ordered Hf0.5Ti0.5O2 (Cmmm); PBE; total-energy difference E − E_P-4m2: -84.40 meV atom⁻¹
M'-YTaO4; PBE (remark: doubtful: it includes the strain energy of another functional's geometry); total-energy difference E − E_P-4m2: -231.2 meV atom⁻¹